Calculated properties

Q: What does r²SCAN+rVV10 give for the Au(111)/MoC(10−10) interface?
A: The work of separation is 2.47 J/m², the work of adhesion (at most twice the metal's surface energy) is 2.45 J/m², the contact angle is 0 degrees and the spacing is 1.95 Å.

Task: estimate the r²SCAN+rVV10 result for Pm-3m NdB6(111) on I-42m Cu2ZnGeSe4(103) (remark: this method failed a lab check: work of separation).
Answer: work of separation 0.90 J/m²

Q: What does r²SCAN+rVV10 give for the tetragonal Si3Ge(112) [diamond structure (110)]/perovskite PrScO3(100) interface?
A: The work of separation is 1.96 J/m², the shortest distance across is 1.71 Å and the interface dipole is 2.05 eV.

Task: estimate the r²SCAN+rVV10 result for F-43m InAs(110) on R-3m RbTmS2(10-14).
Answer: work of separation 0.50 J/m², shortest distance across 2.66 Å and interface dipole 1.14 eV